Q: What does r²SCAN give for InN$_{4}$Y$_{3}$ (R$\bar{3}$m, no. 166) (-2.4% uniaxial strain along [0001])?
A: The strain energy E$_{s}$ is 7.739 meV/atom and the longitudinal stress in uniaxial tension (+) or compression (−) is -6.968 GPa.

Q: What does PET-OMat-S (machine-learned potential) give for CNTi$_{2}$ (P4/mmm, no. 123) (-1% uniaxial strain along [100])?
A: The strain energy E$_{s}$ is 1.352 meV/atom and the longitudinal stress in uniaxial tension (+) or compression (−) is -4.396 GPa.

Task: estimate the PBEsol result for ordered Sc$_{0.5}$In$_{0.5}$N (P$\bar{6}$m2, no. 187) (+2.4% uniaxial strain along [0001]).
Answer: strain energy E$_{s}$ 4.291 meV/atom and longitudinal stress in uniaxial tension (+) or compression (−) 4.119 GPa

Task: estimate the PET-OMAD-S (machine-learned potential) result for Al$_{6}$CuPt$_{2}$Ti$_{3}$ (Imm2, no. 44) (+3% biaxial strain in the (010) plane, other dimensions held).
Answer: strain energy E$_{s}$ 22.28 meV/atom and mean in-plane stress (negative in compression) 7.540 GPa